According to r2SCAN+rVV10, C14H18N6 (space group P-1) has a mean electron effective mass of 3.40 electron masses.

At the DFT-r2SCAN level, Ga3MnLa (space group I-4m2) shows a plasma frequency of 3.63 eV, a rms Fermi velocity of 5.24 ×10⁵ m/s, a resistivity times mean free path of 21.4 ×10⁻¹⁶ Ω m², a lowest plasma frequency of 3.46 eV, a highest plasma frequency of 3.71 eV and a resistivity times mean free path along best axis of 20.0 ×10⁻¹⁶ Ω m².

At the r2SCAN+U level, W2CuSrO8 (space group P-1) shows a Neel temperature of 8.6 K, a mean field temperature of 32 K, a Curie Weiss temperature of -41 K, a magnon bandwidth of 19 meV, a fastest magnon speed of 16 km/s and a slowest magnon speed of 1.1 km/s.

According to DFT-r2SCAN, YInO3 (space group P63cm) has a bulk over shear modulus of 2.46, a longitudinal sound speed of 6.40 km/s, a transverse sound speed of 3.29 km/s, a mean sound speed of 3.68 km/s, a Debye temperature of 454 K and a minimum lattice thermal conductivity of 1.2 W/(m K).